Computed values

At the DFT-LDA level, rhombohedral Mo₂S₃Se₃Ti in R3, #146 shows a volume of 17.9 Å³/atom.
According to SCAN, trigonal Ca₃Se₂Te in P3̄m1, #164 (at p = 3 GPa) has a volume of 26.7 Å³/atom.
According to PBEsol+U, cubic CoPSe in P2₁3, #198 has a volume of 14.1 Å³/atom.
At the r2SCAN+SOC level, monoclinic CdGaInSe₂Te₂ in C2, #5 (-2.4% strain applied along the [001] axis) shows a volume of 31.3 Å³/atom.